O-deficient site (V_O) with added N close to the a-SiO2/a-InGaZnO4 interface (2.2 Å into the amorphous InGaZnO4 from interface 1) was studied in r2SCAN (remark: one site in one model; a metastable level in HSE06; the glass itself may hold the carrier; a nearby site is lower; a lower state of another sort isn't counted; includes a wider rearrangement of the stack; an unsure charge correction; the same calculation in HSE06 missed its lab check), where its (+4/+3) charge transition level above the VBM of amorphous InGaZnO4 equals 0.94 eV.

Within TASK, interstitial O near the interface of amorphous Al2O3 on amorphous InGaZnO4 (1.5 Å into the amorphous InGaZnO4 from interface 1, bonded to 1 O at charge +2, bonded to 1 Al + 1 Ga at charge -2) (remark: one site in one model; the glass itself may hold the carrier; includes a wider rearrangement of the stack; the defect moves or rebonds away from this site; not converged with the cell's size; its depth differs with its charge; the same calculation in HSE06 missed its lab check) is found to have a (+1/-2) charge transition level above the VBM of amorphous InGaZnO4 of 0.27 eV.

Within TASK, an O vacancy with added H near the interface of amorphous HfO2 on amorphous InGaZnO4 (1.0 Å into the amorphous InGaZnO4 from interface 1) (remark: one site in one model; the glass itself may hold the carrier; the passivant doesn't stay bonded at the defect; includes a wider rearrangement of the stack; its depth differs with its charge; the same calculation in HSE06 missed its lab check) is found to have a (+3/+1) charge transition level above the VBM of amorphous InGaZnO4 of 2.43 eV.